r2SCAN run on amorphous InGaZnO4, In atom (bonded to 5 O; 3.93 Å from the defect) at interstitial H (charge +1; as a hydroxyl; nearest metals Ga at 2.5 Å, In at 2.6 Å, In at 2.8 Å, Zn at 2.8 Å and Ga at 2.8 Å) (remark: such values missed their lab check, which had only other elements; a learned potential made the glass) finished: C_Q(¹¹⁵In) = 443 MHz, electric field gradient asymmetry parameter = 0.23